First-principles data

crystal	symmetry	method	result
GaLaSi$_{2}$	#164	r2SCAN	mean Bader charge (La) 1.42 e; mean Bader charge (Ga) 0.20 e; mean Bader charge (Si) -0.81 e
Pt$_{9}$Pd$_{2}$Cr	#123	r2SCAN	mean Bader charge (Cr) 1.22 e; mean Bader charge (Pd) 0.17 e; mean Bader charge (Pt) -0.17 e